Ca2Ni4PAs3 (C222, #21), point defect Si_As (4-fold site), 1-in-9 replacement / PBEsol / average DOS within approximately ±0.4 eV of the Fermi level 0.558 states/eV per atom
Sc7Si2Te2 (Imm2, #44), point defect Ga_Si, 1-in-6 replacement / r2SCAN / average DOS within approximately ±0.4 eV of the Fermi level 0.886 states/eV per atom
Pt2NiAgCu8 (P2/m, #10), point defect C_i⁰, 24-atom simulation cell / HSE06 / average DOS within approximately ±0.4 eV of the Fermi level 0.179 states/eV per atom
Cs3SO4F (P-43m, #215), point defect H_i⁰, 36-atom simulation cell, with respect to the elemental phases / HSE06 (remark: doubtful: it includes the strain energy of another functional's geometry) / formation energy 2.62 eV
RuPtP (F-43m, #216), (110) surface, t_film = 7.8 Å / rMGGAC / electron work function 4.67 eV
Li2BaSiSTeSe2 (Cm, #8) / PET-OMat-S (machine-learned potential) / bulk modulus 31 GPa
Pt3GaO8 (R-3m) / r2SCAN+rVV10 / average DOS within approximately ±0.4 eV of the Fermi level 0.597 states/eV per atom
Ga2PSb (P1), Cd substituting for Ga (site 4 of 6), 1 in 12 / optB88-vdW / calculated widest DOS gap near the Fermi level E_F 0.215 eV / calculated E_gap (HOMO-LUMO) 0.000 eV